Calculated properties

We ran SevenNet-0 (machine-learned potential) on Pb substituting for Ag (next to 1 Ag, 1 In and 7 La) in La3Ag3In (P-1) (1 in 12) and found that its substitution energy is -0.77 eV.